DFT results

optB88-vdW//rev-vdW-DF2 predicts that the formation of HCOO* and H* from HCOOH* on the Rh(111) slab with Cp preadsorbed at a surface density of 1.3 nm⁻² (1.57 nm² cell) (remark: the same calculation in rev-vdW-DF2 missed its lab check on clean surfaces' barriers; the clean surface's cell may differ in width) has a coverage-induced shift of the transition-state energy from its clean-surface value, both relative to the gas phase of -0.12 eV.
optB88-vdW//rev-vdW-DF2 gives the reaction H2O* → OH* + H* on Mo(110) precovered with 4.5 N(CH3)2 per nm² (1.12 nm² cell) (remark: the same calculation in rev-vdW-DF2 missed its lab check on clean surfaces' barriers; the layer rearranges into a higher form than its reference, and a lower one may exist; it binds differently on the clean surface) a coverage-induced shift of the transition-state energy from its clean-surface value, both relative to the gas phase of 0.37 eV.
RPBE//rev-vdW-DF2 predicts that the reaction (CH3)2NNH2* → CH3N(CH2)NH2* + H* on Ir(111) precovered with 1.9 hfac per nm² (1.61 nm² cell, hfac: hexafluoroacetylacetonate) (remark: the clean surface's cell may differ in width) has a coverage-induced shift of the transition-state energy from its clean-surface value, both relative to the gas phase of 0.45 eV.
optB88-vdW//rev-vdW-DF2 gives the reaction Ru(acac)3* → Ru(acac)2* + acac* on Ru(10-15) precovered with 5.9 O per nm² (1.69 nm² cell, acac: acetylacetonate) (remark: the same calculation in rev-vdW-DF2 missed its lab check on clean surfaces' barriers; the layer rearranges into a higher form than its reference, and a lower one may exist; the search may have missed a lower arrangement of the layer; the clean surface was searched harder than the layer) a coverage-induced shift of the transition-state energy from its clean-surface value, both relative to the gas phase of 2.10 eV.